Calculated properties

K2CuF5 (space group P4/mmm) / r²SCAN / K-site V_zz: 1.37 ×10²¹ V/m² / η of the EFG at K: 0.59 / magnitude of the K quadrupole coupling constant: 2.00 MHz / highest K NQR frequency: 1.06 MHz / Cu-site V_zz: 8.05 ×10²¹ V/m² / η of the EFG at Cu: 0.00
Hf2Pd2Au (space group Cmcm) / r²SCAN / C44: 36.3 GPa / C55: 59.8 GPa / C66: 54.2 GPa
Mg4TiNb3N8 (space group R-3m) / r²SCAN / magnitude of the Nb quadrupole coupling constant: 23.3 MHz / highest Nb NQR frequency: 3.83 MHz
TlCdCl2F (space group P21/m) / r2SCAN+SOC / energy separation of the spin-split valence bands: 0.00 meV / valence-band spin-splitting coefficient α: 0.00 eV Å / spin splitting of the conduction band: 0.00 meV / coefficient α of the linear-in-k spin splitting in the conduction band: 0.00 eV Å
Y8PTe4S3 (space group R-3m) / r2SCAN+rVV10 / perceptual lightness L*: 68 / CIELAB red-green coordinate a*: 0.00 / b* coordinate in CIELAB colour space: 17 / chroma in the CIE L*a*b* colour space: 17
Zr3Pd2Pt (space group P21/m) / r²SCAN / orbital-resolved DOS at E_F for Zr 4d (eV⁻¹ per Zr atom): 0.94 / orbital-resolved DOS at E_F for Pd 4d (eV⁻¹ per Pd atom): 0.16 / orbital-resolved DOS at E_F for Pt 5d (eV⁻¹ per Pt atom): 0.14
Sr2Pt3InSi4 (space group P-4m2) / r²SCAN / atomic volume: 19.2 Å³ per atom
Ni2Al9 (space group P21/c) / r²SCAN / interband imaginary permittivity ε″ at 3 eV: 18 / interband imaginary permittivity ε″ at 5 eV: 5.6
CsSrCrO4 (space group P21/m) / r2SCAN+U / average spin moment m_s per Cr site including the moments it induces: 1 μB
KMg2MoF8 (space group C2/m) / r2SCAN+U / atomic volume: 14.5 Å³ per atom
NiGa2S4 (nickel thiogallate) (space group C2) / r²SCAN / E_hull: 52 meV atom⁻¹ / crystal binding energy relative to isolated atoms: 3.86 eV/atom / D_calc: 3.76 g/cm3
CsHoCdTe3 (space group Cmcm) / r2SCAN+rVV10 / m_e*: 0.53 mₑ
CaZnAs (space group C2/m) / r²SCAN / n-type DOS effective mass: 0.66 mₑ / effective density of states for electrons at T = 300 K: 1.4e+19 cm⁻³ / energy difference between the first and second conduction bands: 0.48 eV / hole effective mass: 0.60 mₑ / density-of-states mass m_d* for holes: 1.1 mₑ / effective density of states in the valence band at 300 K: 2.9e+19 cm⁻³
TiNb3In2C2 (space group P3m1) / r²SCAN / ħω_p: 3.05 eV / Fermi-surface rms average of v_F: 4.30 ×10⁵ m/s / product of electrical resistivity ρ and carrier mean free path λ: 24.8 ×10⁻¹⁶ Ω m² / smallest principal plasma frequency: 1.87 eV / largest principal plasma frequency: 3.49 eV / best-axis ρλ: 19.1 ×10⁻¹⁶ Ω m²
ScTiRhIr (space group F-43m) / r²SCAN / interband imaginary permittivity ε″ at 3 eV: 15 / interband imaginary permittivity ε″ at 5 eV: 14
KBrCl2 (space group P21/c) / r2SCAN+rVV10 / E_hull: 0.0 meV atom⁻¹ / crystal binding energy relative to isolated atoms: 2.52 eV/atom / D_calc: 2.71 g/cm3
SrCa5Mg6 (space group Cmmm) / r²SCAN / C_abs/V of a small sphere in water (400–700 nm): 35 μm²/μm³ / C_abs/V of a small sphere in water (700–1350 nm): 8.1 μm²/μm³
CuPSe (space group Pnma) / HSE06 / theoretical band gap: 0.00 eV
Li3Ni(AsO4)(CO3) (space group P21/m) / r2SCAN+U shifted to the HSE06 gap / direct optical absorption onset E_onset at 1 μm⁻¹: 5.70 eV / theoretical optical absorption onset relative to E_g: 0.21 eV / direct optical absorption onset E_onset at 10 μm⁻¹: 6.11 eV / direct-transition absorption coefficient α(589 nm): 0.00 per μm / η_max of an ideal 0.5 μm thick solar cell (direct transitions only): 0.0 %
SmIrIn2 (space group Cmcm) / r²SCAN / wavelength of the dip in reflectivity: 490 nm / reflectivity at the dip: 48 %
Sc4PdAg3 (space group P4/mmm) / r²SCAN / bulk modulus K: 96 GPa
InSbS4 (space group Imma) / r2SCAN shifted to the HSE06 gap / RI at 589 nm (along a): 2.89 / b-axis refractive index at 589 nm: 2.77 / refractive index along the c axis at 589 nm: 2.93
TlVI4 (space group P-1) / r2SCAN+U+rVV10 / atomic volume: 37.2 Å³ per atom
Na2CuO2 (space group Immm) / r²SCAN / atomic volume: 12.9 Å³ per atom
Co2Te3 (space group R-3c) / r²SCAN (remark: metallic, and in good metals electrons carry most of the heat) / Pugh's ductility index (B/G): 1.58 / longitudinal speed of sound: 4.16 km/s / transverse sound velocity: 2.44 km/s / mean sound speed: 2.70 km/s / Debye temperature θ_D: 292 K / minimum lattice thermal conductivity: 0.66 W m⁻¹ K⁻¹
Hf3Rh4Ag (space group R-3m) / r²SCAN (remark: elastically unstable) / D_calc: 13.2 g/cm3
Y2HfIr4Ga3 (space group P-4m2) / r²SCAN / wavelength of the dip in reflectivity: 530 nm / reflectivity at the dip: 45 %
InTiF5 (space group Immm) / r2SCAN+U shifted to the HSE06 gap / long-wavelength refractive index: 1.71 / ε_inf: 2.91 / index of refraction at 589 nm: 1.78 / birefringence Δn at long wavelengths: 0.075 / birefringence (λ = 589 nm): 0.109 / direct optical absorption onset E_onset at 1 μm⁻¹: 3.03 eV
Mg4Rh2PdAu (space group R-3m) / r²SCAN / G: 60.7 GPa / E: 155 GPa / Poisson ratio: 0.28 / D_calc: 8.18 g/cm3 / incompressibility K: 117 GPa / universal anisotropy: 0.38
Pt5Sb2 (space group Cmcm) / r²SCAN / worst-axis ρ_0λ: 28.9 ×10⁻¹⁶ Ω m²
Er2Au5F21 (space group P-1) / r²SCAN / formation energy from the elements: -2.14 eV/atom
Sr2Ag3In6 (space group P-62m) / r²SCAN / perceptual lightness L*: 83 / CIELAB red-green coordinate a*: 0.00 / b* coordinate in CIELAB colour space: 3 / chroma in the CIE L*a*b* colour space: 3